{"compound": "La₂ZnIrO₆", "space_group": "P2₁/c, No. 14", "method": "r2SCAN", "computed electronic band gap [eV]": 0.18}
{"compound": "Li2MgGeO4", "space_group": "Pmn21", "method": "HSE06", "magnetization M [μB/atom]": 0.00}
{"compound": "Nb2Sb4O11", "space_group": "P-1", "method": "r2SCAN", "mean atomic volume [A^3/atom]": 14.9}
{"compound": "TaVO5", "space_group": "Pnma", "method": "r2SCAN+U", "density [g/cm^3]": 4.50, "ΔE vs. competing phases [meV atom⁻¹]": -36}
{"compound": "Zr₄CuAl (001) surface", "space_group": "I422, No. 97", "method": "r2SCAN", "surface energy per unit area [J/m2]": 1.84}
{"compound": "LiIn7Te4Se16", "space_group": "I-4", "method": "r2SCAN+rVV10", "remark": "the magnetic order is undecided", "magnetization M [μB/atom]": 0.07}
{"compound": "Sc₃MgCo₂", "space_group": "P4/mmm, No. 123", "method": "r2SCAN", "K_0 [GPa]": 72}
{"compound": "Rb₄SnO₃", "space_group": "Pbca, No. 61", "system": "Rb monovacancy", "method": "r2SCAN+rVV10, against HSE06's band edges", "acceptor ionization energy ΔE_A from the valence band edge [eV]": 0.80, "min(E_T − E_V, E_C − E_T) for the deepest defect level [eV]": 0.80}
{"compound": "NbFeAl", "space_group": "Amm2", "system": "(100) surface", "method": "r2SCAN", "remark": "on the Nb side of (100), next to Nb", "E_a(NH₃* dissociation, r2SCAN) [eV]": 0.90, "DFT-r2SCAN transition-state energy for bond cleavage in NH₃ [eV]": -0.094}
{"compound": "LaScAl₄ (01-12) surface", "space_group": "R-3m, No. 166", "method": "r2SCAN+rVV10", "surface energy per unit area [J/m2]": 1.38}
{"compound": "monoclinic YNiO₃", "method": "r2SCAN+U", "site magnetic moment (max.) [μ_B]": 1.48, "J_s [T]": 0.22, "magnetic energy difference ΔE = E_other − E_FM (lowest-energy other order) [meV per magnetic atom]": 29, "observed": "ordered moment = 1.4 μB (monoclinic perovskite, for Ni, Ni2+ site of charge-disproportionated structure)"}
{"compound": "GaSn2Bi", "space_group": "R3m", "system": "(10-11) surface", "method": "r2SCAN+rVV10", "surface energy per unit area [J/m2]": 0.75}